Computed values

Within r2SCAN+D3(BJ), HfTiSe4 in P2/m (at 4 GPa) is found to have a longest distance from Hf to its first shell of neighbours of 2.621 Å and a change in volume of -8.676 %. Within DFT-r2SCAN, HfCdCu2Se2Te2 in Fmm2, no. 42 ((001)-plane biaxial strain: +0.5%) is found to have a longest distance from Hf to its first shell of neighbours of 2.740 Å and a strain normal to the (001) plane of -0.677 %. Hf3ZrTi2Au3Cu3 in Cmm2 (-1.2% uniaxial strain along [001]) was studied in DFT-r2SCAN, where its longest distance from Hf to its first shell of neighbours equals 3.378 Å and its mean transverse strain equals 0.456 %. Within DFT-r2SCAN, HfZrNiS4 in Cm (+2% biaxial strain in the (001) plane) is found to have a longest distance from Hf to its first shell of neighbours of 2.904 Å and a strain normal to the (001) plane of -1.045 %.